Computed values

Crystal	Symmetry	System	Theory	Result
Nb2Co2GaAs	I-42d	on the lattice of Nb2Co2GaSb	PBEsol+DMFT	highest long-lived on-site d-electron moment in the paramagnetic (PM) phase 0.043 Bohr magnetons; maximum equal-time d-shell moment 1.724 Bohr magnetons
Ag4SnSb	P4mm	-	LDA	computed VBM–CBM gap 0.00 eV
Ga₄MnNi₃La₂	P4̄m2	-	HSE06	volume per atom 18.4 A^3/atom
HfLaSbO₆	P312	(112̄0) plane strained biaxially by +1%	r²SCAN	strong-absorption onset (α = 10 μm⁻¹) 4.948 eV; reflectance (589 nm) 10.94 %; index of refraction n for 589 nm light 1.988; optical extinction coefficient at a wavelength of 589 nm 0.000; index of refraction n for 193 nm light 2.297; optical extinction coefficient at a wavelength of 193 nm 0.475